| compound | case | functional | remark | product-state length of the newly formed B–O bond [Å] |
|---|---|---|---|---|
| dehydrated a-SiO2 (1.4 free OH nm⁻², strained and exposed Si) | reaction O-H* + B2H6 → O-B2H5* + H2, A = 1.45 nm² per cell | r2SCAN+rVV10 | one patch of a glass that a learned potential made; other bonds change too; the slab has a lower form | 1.53 |